DFT results

r2SCAN + spin-orbit coupling predicts that CoVTi2 (space group Fm-3m, No. 225) has a Ti orbital moment for magnetization along the a axis of -0.003 μ_B, a V orbital moment for magnetization along the a axis of -0.017 μ_B and a Co orbital moment for magnetization along the a axis of 0.028 μ_B.